Computed values

Calculations on CoAu5 [P4/mmm] with DFT (PBEsol) yield a net spin moment of 0.29 μ_B/atom.

Calculations on the hexagonal EuHg₃ (0001) surface [P6₃/mmc] (10.1 Å thick film) with DFT (r2SCAN) (remark: not the ground state) yield a net spin moment of 1.84 μ_B/atom.